| Crystal | Space group | System | Functional | Remark | E_f [eV/atom] |
|---|---|---|---|---|---|
| trigonal Li₂PtBr₆ | P3̄1m | freestanding sheet, 1 layer thick | LDA | doubtful: it includes the strain energy of another functional's geometry | -1.1 |
| monoclinic CaLa₂ZrO₆ | P2₁/c | - | HSE06 | - | -3.5 |
| SnGeTa2O6 | C2 | - | LAK | doubtful: it includes the strain energy of another functional's geometry | -2.4 |
| monoclinic Y₂Au₂Hg₃ | C2/m | - | PBEsol | - | -0.6 |
| monoclinic TiMo₂S₃Se₃ | Cm | - | r²SCAN+D3(BJ) | - | -1.0 |
| tetragonal WRhPtNi | I4̄m2 | - | rev-vdW-DF2 | doubtful: it includes the strain energy of another functional's geometry | -0.3 |
| high-pressure orthorhombic iron tetraphosphide | - | - | r²SCAN+rVV10 | - | -0.4 |
| cubic Cs₂KCrBr₆ | Fm3̄m | - | r2SCAN | - | -1.8 |